{"formula": "substitutional Mn on Cu sites at the (101)[010] symmetric tilt grain boundary of θ-phase CuAl2", "case": "lowest-energy site, one solute atom per 0.92 nm²", "xc": "r2SCAN", "remark": "a lower structure of the clean boundary exists", "r_min(Mn–Cu) measured from the solute [Å]": 2.40, "r_min(Mn–Al) measured from the solute [Å]": 2.41, "net atomic charge of the Mn solute (Bader) [e]": -2.08, "local magnetic moment of the Mn solute from Hirshfeld analysis [μB]": 2.59, "Voronoi volume of the Mn solute [Å^3]": 12.3}
{"formula": "Mn at the coincidence interface of Cu(111) with Ta-terminated trigonal Ta2N(0001)", "case": "most stable site, one solute atom per 0.72 nm², matched at 13:9 surface cells, rotated by 13.9°, Ta2N strained by -1.2% and -1.2%", "xc": "r2SCAN", "remark": "an idealized interface, with no sites tried inside the Ta2N", "r_min(Mn–Cu) measured from the solute [Å]": 2.56, "net atomic charge of the Mn solute (Bader) [e]": 0.70, "local magnetic moment of the Mn solute from Hirshfeld analysis [μB]": 3.89, "Voronoi volume of the Mn solute [Å^3]": 12.2}